First-principles data

When substitutional Ti on Co sites at the Σ11 (113)[1-10] STGB in fluorite CoSi2 (solute coverage of 1.07 nm⁻²) is calculated with DFT (r2SCAN) (remark: not checked against measurements), the energy of segregation from the same kind of site in bulk CoSi2 to the most stable site (negative if bound) is -1.21 eV.